Formula & System & Method & Remark & Enthalpy of formation [eV atom⁻¹] \\
\hline
wurtzite GeC & started as wurtzite & PET-MAD-S 1.6 (machine-learned potential) & doubtful: it includes the strain energy of another functional's geometry & 0.36 \\